Compound, Space group, Method, Chroma, Lightness index L*, Color coordinate a*, CIE b*, Smallest principal plasma frequency ħω_p [eV], "Principal plasma energy ratio ħω_p,mid/ħω_p,max"
PtV3N, Pm-3m, r2SCAN, 3, 81, 0.00, 3, 2.10, 0.94
Mn2Ta, Fd-3m, r2SCAN, 0.0, 81, 0.00, 0.0, 2.35, 0.84